First-principles data

compound  system  method  remark  Ir 4f7/2 core-electron binding energy (CEBE) from EF on a scale anchored to one measured line [eV]  Ir 4f7/2 core-level shift with respect to the substrate line [eV]
clean Ir(111)  surface Ir atom (bonded to 9 Ir, and to N of the adsorbate; 0.1 Å above the adsorbate-free surface's top heavy atom) beside intact adsorbed aniline, θ = 0.98 nm⁻²  RPBE ΔSCF on r2SCAN+rVV10 geometries  its lab check passed, but had no case like this  60.64  -0.17